First-principles data

| formula | symmetry | case | method | remark | highest zone-center phonon frequency [cm-1] |
|---|---|---|---|---|---|
| AuEuTeF | P4/nmm, tetragonal | - | SevenNet-l3i5 (machine-learned potential) | without LO-TO splitting | 238 |
| Au6PtIn | I4/mmm, tetragonal | - | MACE-MPA-0 (machine-learned potential) | without LO-TO splitting | 134 |
| B3AlSb4 | Amm2 | - | PET-OMat-S (machine-learned potential) | without LO-TO splitting | 555 |
| BiLa2AsO4Te2 | Amm2, orthorhombic | - | PBEsol | without LO-TO splitting | 533 |
| SrCo2Ga5 | Immm | - | PBEsol | without LO-TO splitting | 334 |
| VAg3Te4 | P-43m, cubic | - | PET-OMAD-S (machine-learned potential) | without LO-TO splitting | 265 |
| C2H6N10O2 | P-1, triclinic | pressure: 6 GPa | PET-OMat-S+D3(BJ) (machine-learned potential) | doubtful: it relaxed to a cell whose proportions differ from the given one's by over 8%; without LO-TO splitting | 3078 |
| Ga2NiCo2CuFe2 | P-4m2, tetragonal | - | PBEsol | without LO-TO splitting | 285 |
| CrSrLi2O4 | I-42m, tetragonal | - | SevenNet-l3i5 (machine-learned potential) | without LO-TO splitting | 689 |
| C15H10O2 | P-1 | at 1 GPa | rVV10 | without LO-TO splitting | 3155 |
| Al4TeSe2S | P3m1 | - | SevenNet-l3i5+D3(BJ) (machine-learned potential) | without LO-TO splitting | 516 |
| BeHg2Te3 | P-3m1, trigonal | - | BEEF-vdW | without LO-TO splitting | 219 |
| WY2 | I4/mmm, tetragonal | pressure: 4 GPa | r²SCAN | without LO-TO splitting | 188 |
| Pt2Ni3CuAl6 | Amm2 | - | PET-OMat-S (machine-learned potential) | without LO-TO splitting | 350 |
| BaSiCl6 | Fm-3m, cubic | - | PET-MAD-S 1.6 (machine-learned potential) | without LO-TO splitting | 385 |
| Hg2MgS3 | Cc, monoclinic | - | SevenNet-0 (machine-learned potential) | without LO-TO splitting | 313 |
| CoAgRb2Cl6 | P-3m1, trigonal | - | r²SCAN | without LO-TO splitting | 318 |
| Ag3LiNaKP2 | R3m, rhombohedral | - | PBEsol | without LO-TO splitting | 344 |
| ScNbCoZn | P4mm | - | MACE-MPA-0 (machine-learned potential) | without LO-TO splitting | 184 |
| Sr4PBiO | I4mm | - | PBEsol | without LO-TO splitting | 323 |
| TlLiKSb | R3m, rhombohedral | - | PBEsol | without LO-TO splitting | 357 |
| In4AlP3As2 | Imm2 | - | PBEsol | without LO-TO splitting | 405 |
| Zn2MnCaBaAs2O2 | I4mm, tetragonal | - | SevenNet-0 (machine-learned potential) | without LO-TO splitting | 430 |
| NbTaCoSb3 | I2_12_12_1, orthorhombic | - | PET-OMat-S (machine-learned potential) | without LO-TO splitting | 227 |
| ordered Hg0.25Zn0.75S0.75Se0.25 | P3m1, trigonal | - | Stillinger-Weber (force field) | without LO-TO splitting | 457 |
| CrNb9 | P4/mmm | - | SevenNet-l3i5 (machine-learned potential) | without LO-TO splitting | 234 |
| Sc3In2N5 | Immm | +3% biaxial strain in the (100) plane | r²SCAN | without LO-TO splitting | 592 |
| C14H9I | Pnma | at 1.5 GPa | HSE06+D3(BJ) | without LO-TO splitting | 3240 |
| CdAg3 | Pm-3m, cubic | - | PET-OMAD-S (machine-learned potential) | without LO-TO splitting | 163 |
| GaCu2PtSc4 | R-3m, rhombohedral | - | PET-OMat-S (machine-learned potential) | without LO-TO splitting | 236 |
| CrLiNaO4 | I-4, tetragonal | - | PET-OMat-S (machine-learned potential) | without LO-TO splitting | 884 |
| ordered Ga0.5Al0.5Te0.125Se0.875 | P3m1, trigonal | - | PET-MAD-S 1.6+D3(BJ) (machine-learned potential) | without LO-TO splitting | 441 |